Simulation summary

Task: estimate the HSE06 result for interstitial N near the Si₄O₅N₂/Si(001) interface (1.5 Å deep in the Si from interface 2, bonds to 3 Si at charge +1 vs. 2 Si at charge -1) (remark: one site in one model).
Answer: net spin moment (charge state -1) 0.00 μB, length of the N atom's shortest bond, to Si (charge state -1) 1.622 Å and intrinsic atomic orbital (IAO) charge of the N atom (charge state -1) -1.17 e

Q: What does HSE06 give for a missing aluminum atom near the interface of Al₀.₅Ga₀.₅N coherently grown on GaN(0001) (d = 1.6 Å from interface 1 into Al₀.₅Ga₀.₅N, the Ga face (0001) of GaN against Al₀.₅Ga₀.₅N, 4-fold N coordination) (remark: one site in one model)?
A: The net spin moment (charge state -2) is 1 μB, the shortest distance across the vacancy, N-N (charge state -2) is 3.54 Å and the largest Hirshfeld spin of one atom, on N (charge state -2) is 0.75 μB.

Task: estimate the HSE06 result for an As vacancy with added NH near the interface of Al2O3 on As-terminated In0.5Ga0.5As(001) (d = 1.1 Å into In₀.₅Ga₀.₅As, interface 1: upper As-term. In₀.₅Ga₀.₅As(001)/Al₂O₃) (remark: one site in one model).
Answer: net spin moment (charge state -1) 0.00 μB

Task: estimate the HSE06 result for N on O's site near the interface of Al2O3 on Al0.25Ga0.75N(0001) (2.9 Å into the amorphous Al2O3 from interface 2, the N face, (000-1), of Al0.25Ga0.75N against Al2O3, at a site bonded to 3 Al) (remark: one site in one model).
Answer: net spin moment (charge state -1) 0.00 μB, length of the N atom's shortest bond, to Al (charge state -1) 1.725 Å and intrinsic atomic orbital (IAO) charge of the N atom (charge state -1) -1.19 e

Task: estimate the HSE06 result for an O vacancy with added N near the interface of nitrided SiO2 on the polar faces of 4H-SiC (d = 0.9 Å into nitrided a-SiO₂, interface 1 (4H-SiC Si face, (0001))) (remark: one site in one model).
Answer: net spin moment (charge state 0) 1 μB, length of the N atom's shortest bond, to Si (charge state 0) 1.719 Å, intrinsic atomic orbital (IAO) charge of the N atom (charge state 0) -0.77 e and largest Hirshfeld spin of one atom, on N (charge state 0) 0.72 μB

Q: What does HSE06 give for vacant O site near the boundary between HfO₂ and GaAs(110) (0.8 Å into the amorphous HfO2 from interface 1, the upper (110) face of GaAs against HfO2, at a site bonded to 1 Ga + 2 Hf) (remark: one site in one model)?
A: The net spin moment (charge state +1) is 1 μB, the shortest distance across the vacancy, Ga-Hf (charge state +1) is 3.44 Å and the largest Hirshfeld spin of one atom, on Ga (charge state +1) is 0.30 μB.

Q: What does HSE06 give for an O vacancy with added H near the interface of amorphous ZrO2 on amorphous Al2O3 (0.1 Å into the amorphous Al2O3 from interface 1) (remark: one site in one model; the passivant doesn't stay bonded at the defect; its depth differs with its charge)?
A: The net spin moment (charge state +3) is 0.00 μB, the length of the H atom's shortest bond, to O (charge state +3) is 0.992 Å and the intrinsic atomic orbital (IAO) charge of the H atom (charge state +3) is 0.38 e.

Q: What does HSE06 give for defect complex of an oxygen vacancy and an added sulfur atom near the a-HfO₂/a-In₃GaZn₂O₈ heterointerface (in the amorphous In₃GaZn₂O₈, 0.5 Å away from interface 1) (remark: one site in one model)?
A: The net spin moment (charge state +6) is 0.00 μB, the length of the S atom's shortest bond, to O (charge state +6) is 1.479 Å and the intrinsic atomic orbital (IAO) charge of the S atom (charge state +6) is 1.80 e.

Task: estimate the r²SCAN+rVV10 result for one N atom on free-standing monolayer h-BN with a four-atom hole (one N and its three neighbours) whose 6 rim atoms are replaced by O (at its landing site).
Answer: net spin moment 3 μB

Q: What does HSE06 give for a near-interface V_O–H defect in the Al₂O₃/GaN(0001) stack (interface 1, GaN (0001) (Ga face)/amorphous Al₂O₃, d = 1.1 Å into the Al₂O₃) (remark: one site in one model; its depth differs with its charge)?
A: The net spin moment (charge state -1) is 0.00 μB, the length of the H atom's shortest bond, to Al (charge state -1) is 1.587 Å and the intrinsic atomic orbital (IAO) charge of the H atom (charge state -1) is -0.27 e.

Task: estimate the rev-vdW-DF2 on r²SCAN+rVV10 geometries result for one F atom on free-standing graphene with a divacancy whose 4 rim atoms each carry one H (permeation TS) (remark: the highest hop lies on one face, not in the crossing).
Answer: net spin moment 0.88 μB

Q: What does HSE06 give for zinc substituting for hafnium near the interface of amorphous HfO₂ on amorphous InGa₃Zn₂O₈ (at a depth of 0.9 Å in amorphous HfO₂ from interface 2, 6-fold coordinated by O) (remark: one site in one model)?
A: The net spin moment (charge state 0) is 0.00 μB, the length of the Zn atom's shortest bond, to O (charge state 0) is 1.884 Å and the intrinsic atomic orbital (IAO) charge of the Zn atom (charge state 0) is 1.52 e.